Simulation summary

compound & case & functional & remark & result \\
\hline
tetragonal magnesium difluoride & point defect W$_{\mathrm{i}}$ & DD-RSH-CAM & a lower state may be missing; this method missed its lab check on levels & spectral width of the emission at T = 300 K (e⁻ capture, initial q = +4) 0.95 eV \\
a-In–Ga–Zn–O with cation ratio In:Ga:Zn = 1:3:6 & Zn atom (with a share of the trapped electrons; neighbours O at 1.98, 2.09 and 2.12 Å; nearest metal Zn at 2.55 Å; 1.58 Å from the defect) at an O vacancy (charge 0; the missing O was bonded to 1 In, 1 Ga and 2 Zn; nearest metals Zn at 1.6 Å, Zn at 1.7 Å, In at 2.2 Å, Ga at 2.4 Å and Zn at 2.8 Å) & DFT-r2SCAN & such values missed their lab check; a learned potential made the glass & C_Q(⁶⁷Zn) -18.6 MHz; asymmetry parameter of the nuclear quadrupole interaction 0.74 \\
formation of solid Mo$_3$Si via 3 MoBr$_4$(g) + 13 SiCl$_4$(g) + 8 H$_2$(g) → Mo$_3$Si(s) + 12 SiBrCl$_3$(g) + 16 HCl(g) & - & ωB97M-V with measured sublimation enthalpies and rev-vdW-DF2's formation energy of the solid & this method missed its lab check & ΔH_298K for the reaction 1.67 eV \\
acid-promoted Si-C bond cleavage of Si(OH)$_3$-CF$_3$ by H$_3$O⁺ in aqueous solution, a cluster model for as-deposited and plasma-treated low-k dielectrics & 3 additional explicit H₂O, etchant at 1 mol L⁻¹, alternative pathway (associative) rather than the lowest found & PBE0-D3(BJ)/SMD//B3LYP-D4 & this method missed its lab check; probably too high, as the hydronium must stay beside the bond & Gibbs free energy barrier at 25 °C (largest rise from the reactants or any preceding minimum) 161.3 kJ/mol \\